Computed values

Compound & Space group & System & Functional & Remark & Result \\
\hline
Hf5C3Sn2 & C2/m, no. 12 & N_{C} defect (site 2 of 2), 1 of 9 replaced & HSE06 hybrid DFT & doubtful & ΔE_sub -1.17 eV \\
ordered HMg0.5Hg0.5OF & Pm, no. 6 & - & DFT (PBEsol) & - & speed of sound (shear waves, polycrystal) 1.726 km/s; Debye temperature from elastic constants 265.8 K \\